First-principles data

intermetallic ZrAu5 (P-62m) by DFT (r2SCAN) -> resistivity × MFP, worst axis 11.8 ×10⁻¹⁶ Ω m²
intermetallic Pd2Pt3Ag (P-3m1) by DFT (r2SCAN) -> resistivity × MFP, worst axis 13.8 ×10⁻¹⁶ Ω m², current spin polarization 3 %
intermetallic TiPd8Sn2 (C2/m) by DFT (r2SCAN) -> resistivity × MFP, worst axis 28.5 ×10⁻¹⁶ Ω m²
indium zirconium sulfide (InZrS2) (P-3m1) by DFT (r2SCAN) -> resistivity × MFP, worst axis 44.6 ×10⁻¹⁶ Ω m²
intermetallic Hf2Zn3Ga (Fmmm) by DFT (r2SCAN) -> resistivity × MFP, worst axis 18.7 ×10⁻¹⁶ Ω m²
intermetallic Ba2Sr2Ga3 (C2/m) by DFT (r2SCAN) -> resistivity × MFP, worst axis 82.9 ×10⁻¹⁶ Ω m²
intermetallic HfTiAuIn (P4mm) by DFT (r2SCAN) -> resistivity × MFP, worst axis 21.3 ×10⁻¹⁶ Ω m², current spin polarization 9 %
titanium ruthenium selenide (Ti3RuSe6) (R-3) by DFT (r2SCAN) -> resistivity × MFP, worst axis 46.8 ×10⁻¹⁶ Ω m², current spin polarization 24 %
lithium silver bromide (LiAg5Br8) (I-4) by r²SCAN+rVV10 -> resistivity × MFP, worst axis 85.6 ×10⁻¹⁶ Ω m²
CaPdAu5 (I-4m2) by DFT (r2SCAN) -> resistivity × MFP, worst axis 25.4 ×10⁻¹⁶ Ω m²
hafnium nickel palladium arsenide (Hf3NiPd3As4) (Pm) by DFT (r2SCAN) -> resistivity × MFP, worst axis 241 ×10⁻¹⁶ Ω m²
ScCoGa2 (Cmcm) by DFT (r2SCAN) -> resistivity × MFP, worst axis 12.6 ×10⁻¹⁶ Ω m²
AuSn6Se3S2 (C2/m) by r²SCAN+rVV10 -> resistivity × MFP, worst axis 29.8 ×10⁻¹⁶ Ω m²
intermetallic Y4MgRh5 (P4/mmm) by DFT (r2SCAN) -> resistivity × MFP, worst axis 19.8 ×10⁻¹⁶ Ω m²
intermetallic Ag3Zn (P63/mmc) by DFT (r2SCAN) -> resistivity × MFP, worst axis 11.5 ×10⁻¹⁶ Ω m²
Ba(BF4)3 (P63/m) by DFT (r2SCAN) -> resistivity × MFP, worst axis 385 ×10⁻¹⁶ Ω m², current spin polarization -100 %